r2SCAN+rVV10 run on alpha-BeI2 (space group Ibam) finished: minimum beryllium–iodine bond distance d_min = 2.42 Å
r2SCAN+rVV10 run on Cs3LaTb2Te6 (space group No. 12) finished: minimum terbium–tellurium bond distance d_min = 3.12 Å, minimum lanthanum–tellurium bond distance d_min = 3.22 Å, minimum cesium–tellurium bond distance d_min = 3.74 Å
r²SCAN run on Ca4PtAg3 (space group No. 6) finished: closest Ag–Ag contact distance = 2.80 Å, minimum platinum–silver bond distance d_min = 2.85 Å, minimum calcium–platinum bond distance d_min = 3.02 Å, minimum calcium–silver bond distance d_min = 3.04 Å
r2SCAN+rVV10 run on MgIn2S4 (space group P-1) finished: minimum magnesium–sulfur bond distance d_min = 2.41 Å, minimum indium–sulfur bond distance d_min = 2.43 Å
r²SCAN run on YMn4Si2 (space group No. 65) finished: closest Si–Si contact distance = 2.41 Å, minimum manganese–silicon bond distance d_min = 2.42 Å, minimum yttrium–silicon bond distance d_min = 3.04 Å
r²SCAN run on GdNb2N4 (space group No. 63) finished: minimum niobium–nitrogen bond distance d_min = 2.02 Å, minimum gadolinium–nitrogen bond distance d_min = 2.38 Å
r2SCAN+rVV10 run on CaBiCuSe3 (space group No. 11) finished: minimum copper–selenium bond distance d_min = 2.47 Å, minimum bismuth–selenium bond distance d_min = 2.90 Å, minimum calcium–selenium bond distance d_min = 3.02 Å
r2SCAN+rVV10 run on AgPdCl3 (space group No. 12) finished: minimum palladium–chlorine bond distance d_min = 2.30 Å, minimum silver–chlorine bond distance d_min = 2.65 Å
r2SCAN+rVV10 run on Tl2AsOF5 (space group I4mm) finished: minimum arsenic–oxygen bond distance d_min = 1.67 Å, minimum arsenic–fluorine bond distance d_min = 1.79 Å, minimum thallium–oxygen bond distance d_min = 2.90 Å
r²SCAN run on Ba3Au3In8 (space group No. 12) finished: minimum gold–indium bond distance d_min = 2.82 Å, minimum barium–indium bond distance d_min = 3.45 Å
r²SCAN run on Y2ScIn3 (space group P4/mmm) finished: minimum scandium–indium bond distance d_min = 3.09 Å, minimum yttrium–indium bond distance d_min = 3.25 Å
r²SCAN run on Mo2CrPd8 (space group No. 12) finished: closest Mo–Mo contact distance = 2.64 Å, minimum molybdenum–palladium bond distance d_min = 2.69 Å, closest Pd–Pd contact distance = 2.73 Å, minimum chromium–palladium bond distance d_min = 2.75 Å